DFT results

[DFT-PBE] ordered YSc0.5In0.5N2 in I-4m2, No. 119, Pb substitutional on In, 1 out of 4: lattice constant a = 4.799 Å, lattice constant c = 9.589 Å, mean distance from the doped site to its 6 nearest neighbours = 2.478 Å, change in volume per atom = 1.546 %
[DFT-r2SCAN] Al2CuPt in P4mm, No. 99, Ni substitutional on Pt, 1 out of 8: lattice constant a = 2.796 Å, lattice constant c = 7.216 Å, mean distance from the doped site to its 12 nearest neighbours = 2.650 Å, change in volume per atom = -1.132 %